DFT results

At the r²SCAN on HSE06 geometries level, V_Ge–S_Ge in Ge (at the measured lattice, charge +1, spin 1/2, about Cs symmetry, nucleus: Ge with 3 Ge at 2.46 to 2.48 Å, with the most spin) (remark: probably depends on the cell's size; sensitive to the k-mesh; rough, as it's sensitive to the k-mesh; the isotropic part lacks core polarization) shows an isotropic ⁷³Ge hyperfine constant of -157 MHz and a uniaxial part (A∥ − A_iso)/2 of the Ge-73 hyperfine tensor of -13.8 MHz.
According to DD-PBE0 on HSE06 geometries, Mo_Ge in tetragonal GeO2 (charge +1, spin 1/2, about D2h symmetry, nucleus: Ge with 6 O at 1.85 to 1.92 Å, 2.94 Å from the atom with the most spin, mean of 2 alike) (remark: the isotropic part lacks core polarization) has an isotropic ⁷³Ge hyperfine constant of -44.8 MHz and a uniaxial part (A∥ − A_iso)/2 of the Ge-73 hyperfine tensor of -0.91 MHz.
At the r²SCAN on HSE06 geometries level, Au_Si in zinc blende SiGe [F-43m] (an ordered alloy, charge +1, spin 1, about C1 symmetry, nucleus: Ge with 3 Si at 2.38 to 2.42 Å and 1 Au at 2.50 Å, 2.5 Å from the atom with the most spin) (remark: the ground state is unsure; the isotropic part lacks core polarization) shows an isotropic ⁷³Ge hyperfine constant of -11.1 MHz and a uniaxial part (A∥ − A_iso)/2 of the Ge-73 hyperfine tensor of -4.66 MHz.